{"formula": "Sr4SiGeO8", "sg": "F222", "xc": "B3LYP", "remark": "without LO-TO splitting", "highest zone-center phonon frequency [cm⁻¹]": 869}